DFT results

DFT (PBEsol) run on Cs₃H₂F (001) (Immm, No. 71), film thickness 19.6 Å finished: computed minimum direct energy gap = 2.277 eV
BEEF-vdW run on Nb₅Ir₄Zn intermetallic (P4/mmm, No. 123), V_Nb[0] (site 1 of 3), calculated in a cell of 40 atoms finished: average DOS within approximately ±0.4 eV of the Fermi level = 0.763 states/eV per atom